crystal  space group  case  method  remark  result
Hf2FeGe2  C2/m  -  r2SCAN  -  net magnetic moment μ 0.00 μB per atom
Sc4GeS3  I4/mmm  (100) surface  r2SCAN  -  r²SCAN adsorption energy E_ads of molecularly adsorbed NH3 -0.91 eV
popovite (Cu5O2(AsO4)2)  -  (110) surface  r²SCAN+U  -  surface energy per unit area 0.53 J/m2
Ba3SrTi4O12  I4mm  start: r²SCAN  GW (G₀W₀@r²SCAN)  -  calculated bandgap energy 3.59 eV
Pr2InTe  R-3m  -  r²SCAN+rVV10  -  ρ_calc 6.61 g cm⁻³; E_compound − E_competing phases 84 meV atom⁻¹; N(EF) 0.48 per eV per atom
Lu8Y7FeO16(O2)8  Cm  (20-3) surface  r2SCAN  -  surface energy per unit area 1.12 J/m2
Au2Ga2TeS3  C2  (110) surface  r2SCAN  perhaps lowered by a distortion  surface energy per unit area 0.24 J/m2
Mo2MnB2  P4/mbm  (211) surface  r2SCAN  -  surface energy per unit area 3.14 J/m2
Ti3N  R-3c  dilute Ta solute  r2SCAN  -  Ta solution energy E_sol 0.30 eV; E_sol(Ta) at the solubility limit 0.30 eV; volume change per Ta solute atom 1.2 Å3
Ba3P2  I-42d  -  r²SCAN+rVV10  -  net magnetic moment μ 0.00 μB per atom
ZnInSbTe  R3m  (11-20) surface  r²SCAN+rVV10  -  surface energy per unit area 0.46 J/m2
SrSCl  Immm  -  r²SCAN+rVV10  -  calculated bandgap energy 2.27 eV